We ran r2SCAN+D3(BJ) on HfZrVTe4Se2 (P1, triclinic) and found that its density of states N(E) averaged over approximately EF ± 0.4 eV is 0.435 states/eV per atom, its spin polarization near the Fermi level is 53.10 %, its maximum spin magnetic moment on a single atom is 1.821 Bohr magnetons and its mixing energy relative to HfZrVTe6 and HfZrVSe6 in the R3 structure is 8.602 meV per atom.
We ran HSE06 on a Zr atom occupying a Ti lattice site (site 3 of 3) in ordered Hf0.5Ti1.5AlC (P3m1, trigonal) (substituted fraction x = 1/12) and found that its density of states N(E) averaged over approximately EF ± 0.4 eV is 0.262 states/eV per atom.
We ran HSEsol on a Hf atom occupying a Mo lattice site in cubic perovskite BaMoO3 (Pm-3m, cubic) (substituted fraction x = 1/8) and found that its density of states N(E) averaged over approximately EF ± 0.4 eV is 0.234 states/eV per atom.
We ran r2SCAN on a neutral Ag-on-Mg antisite defect in Mg-Ag-Cu compound MgAg2Cu (I-4m2, tetragonal) (periodic cell with 36 atoms) and found that its density of states N(E) averaged over approximately EF ± 0.4 eV is 0.277 states/eV per atom.
We ran HSE06 on a neutral Pd vacancy (site 3 of 5) in ZrTi3Pd12 (P4/mmm) (32-atom cell) and found that its density of states N(E) averaged over approximately EF ± 0.4 eV is 0.516 states/eV per atom.
When a Sn atom occupying a Ti lattice site in B11 TiAg (substituted fraction x = 1/16) is calculated with vdW-DF-cx, the density of states N(E) averaged over approximately EF ± 0.4 eV is 0.598 states/eV per atom.
When MnGa (R-3m) is calculated with r2SCAN+rVV10, the density of states N(E) averaged over approximately EF ± 0.4 eV is 0.583 states/eV per atom, the spin polarization near the Fermi level is -36.16 % and the maximum spin magnetic moment on a single atom is 3.364 Bohr magnetons.
When Ca2Pd3AuSi4 (calcium palladium gold silicide) (P-4m2, tetragonal) is calculated with HSE12s, the density of states N(E) averaged over approximately EF ± 0.4 eV is 0.379 states/eV per atom.
We ran HSE06 on a neutral Pt-on-Ge antisite defect (site 1 of 4) in ordered PtNiGe1.25Si0.75 (Cm, monoclinic) (periodic cell with 32 atoms) and found that its density of states N(E) averaged over approximately EF ± 0.4 eV is 0.236 states/eV per atom.
We ran HSE06 on a Ru atom occupying a Co lattice site (site 2 of 10) in Co-Ni-Cu compound Co10NiCu (P3m1, trigonal) (3.33% Ru substitution) (remark: doubtful: the cells may be in different spin or electronic states, so their differences needn't come from the stated change) and found that its density of states N(E) averaged over approximately EF ± 0.4 eV is 0.356 states/eV per atom, its spin polarization near the Fermi level is -40.51 %, its total spin magnetic moment of the cell is 56.77 Bohr magnetons and its maximum spin magnetic moment on a single atom is 2.043 Bohr magnetons.
When Zr substituting for Pu in PuH3 (P-3m1) (1 in 12) is calculated with r2SCAN, the density of states N(E) averaged over approximately EF ± 0.4 eV is 0.315 states/eV per atom, the spin polarization near the Fermi level is -9.16 %, the total spin magnetic moment of the cell is 4.717 Bohr magnetons and the maximum spin magnetic moment on a single atom is 4.940 Bohr magnetons.
We ran HSE06 on the Mg-Ir-Co-Al compound MgIrCoAl (F-43m, cubic) and found that its density of states N(E) averaged over approximately EF ± 0.4 eV is 0.255 states/eV per atom.
We ran r2SCAN on a neutral N vacancy (site 1 of 4) in Ga2AlN2As (Pm) (24-atom cell) and found that its density of states N(E) averaged over approximately EF ± 0.4 eV is 0.160 states/eV per atom.
When MoGeSi (Fmm2, orthorhombic) is calculated with HSEsol, the density of states N(E) averaged over approximately EF ± 0.4 eV is 0.078 states/eV per atom.
We ran LDA on ikunolite (Bi4S3) and found that its density of states N(E) averaged over approximately EF ± 0.4 eV is 0.190 states/eV per atom.
When a S atom occupying a N lattice site in Ca3ZnN (calcium zinc nitride) (Pm-3m, cubic) (substituted fraction x = 1/8) is calculated with HISS, the density of states N(E) averaged over approximately EF ± 0.4 eV is 0.443 states/eV per atom.
We ran vdW-DF3-opt1 on a Rh atom occupying an Ir lattice site in Ir-Pt compound IrPt3 (Pm-3m, cubic) (substituted fraction x = 1/8) and found that its density of states N(E) averaged over approximately EF ± 0.4 eV is 1.442 states/eV per atom.
We ran HSE06 on a Pd atom occupying a Hf lattice site in CdI2-type HfTe2 (substituted fraction x = 1/9) and found that its density of states N(E) averaged over approximately EF ± 0.4 eV is 0.212 states/eV per atom.
When an Au atom occupying a Co lattice site in HfCoSi (hafnium cobalt silicide) (Pnma, orthorhombic) (substituted fraction x = 1/8) is calculated with r2SCAN+rVV10, the density of states N(E) averaged over approximately EF ± 0.4 eV is 0.621 states/eV per atom.
When cementite (Fe3C) (Pnma, orthorhombic) is calculated with r2SCAN+rVV10, the density of states N(E) averaged over approximately EF ± 0.4 eV is 0.574 states/eV per atom, the spin polarization near the Fermi level is -39.21 % and the maximum spin magnetic moment on a single atom is 2.515 Bohr magnetons.
We ran HSE12s on a Zn atom occupying a Pt lattice site (site 3 of 3) in Y-Pt-Pd compound Y2Pt3Pd3 (Pmmm, orthorhombic) (substituted fraction x = 1/12) and found that its density of states N(E) averaged over approximately EF ± 0.4 eV is 0.281 states/eV per atom.
We ran r2SCAN+SOC on a Br atom occupying a S lattice site (site 5 of 5) in ordered SnS1.25Se0.25Te0.5 (Pm, monoclinic) (substituted fraction x = 1/10) and found that its density of states N(E) averaged over approximately EF ± 0.4 eV is 0.243 states/eV per atom.
We ran r2SCAN+rVV10 on a neutral Se vacancy defect (site 4 of 4) in ordered PtSSe0.8Te0.2 (P3m1, trigonal) (periodic cell with 45 atoms) and found that its density of states N(E) averaged over approximately EF ± 0.4 eV is 0.270 states/eV per atom.
When the Hf-Zr-Ti-Al compound HfZrTi2Al3 (Amm2, orthorhombic) is calculated with MS2, the density of states N(E) averaged over approximately EF ± 0.4 eV is 0.623 states/eV per atom.